First-principles data

| Crystal | Symmetry | Method | Result |
|---|---|---|---|
| Au5Y4Ba | P4/mmm | r²SCAN | mean Bader charge on barium atoms 1.15 e; mean Bader charge on yttrium atoms 1.74 e; mean Bader charge on gold atoms -1.62 e |
| Fe6Hf5Sc | Immm | r²SCAN | mean Bader charge on scandium atoms 1.46 e; mean Bader charge on hafnium atoms 1.32 e; mean Bader charge on iron atoms -1.34 e |
| AlY2La | Immm | r²SCAN | mean Bader charge on lanthanum atoms 0.47 e; mean Bader charge on yttrium atoms 0.74 e; mean Bader charge on aluminum atoms -1.95 e |
| Sn6YSr | P4/mmm | r²SCAN | mean Bader charge on strontium atoms 1.29 e; mean Bader charge on yttrium atoms 1.56 e; mean Bader charge on tin atoms -0.47 e |
| Co8TiSc3 | R3m | r²SCAN | mean Bader charge on scandium atoms 1.47 e; mean Bader charge on titanium atoms 1.28 e; mean Bader charge on cobalt atoms -0.71 e |
| Pb3BaK2O8 | R3m | r²SCAN | mean Bader charge on potassium atoms 0.84 e; mean Bader charge on barium atoms 1.60 e; mean Bader charge on lead atoms 2.06 e; mean Bader charge on oxygen atoms -1.18 e |
| AlAuHf4C2 | P-6m2 | r²SCAN | mean Bader charge on hafnium atoms 1.68 e; mean Bader charge on gold atoms -1.35 e; mean Bader charge on aluminum atoms -0.91 e; mean Bader charge on carbon atoms -2.24 e |
| Pt2Te2Se | R-3m | r2SCAN+rVV10 | mean Bader charge on platinum atoms -0.28 e; mean Bader charge on tellurium atoms 0.38 e; mean Bader charge on selenium atoms -0.19 e |
| ZrHf3 | Imm2 | r²SCAN | mean Bader charge on hafnium atoms -0.16 e; mean Bader charge on zirconium atoms 0.47 e |
| CuPd2MgH | P4/mmm | r²SCAN | mean Bader charge on magnesium atoms 1.59 e; mean Bader charge on palladium atoms -0.73 e; mean Bader charge on copper atoms 0.00 e; mean Bader charge on hydrogen atoms -0.15 e |
| Pt4PdTe8 | R-3m | r2SCAN+rVV10 | mean Bader charge on palladium atoms -0.13 e; mean Bader charge on platinum atoms -0.41 e; mean Bader charge on tellurium atoms 0.22 e |
| Pt3MgCa2Ge4 | P-4m2 | r²SCAN | mean Bader charge on calcium atoms 1.44 e; mean Bader charge on magnesium atoms 1.57 e; mean Bader charge on platinum atoms -1.33 e; mean Bader charge on germanium atoms -0.12 e |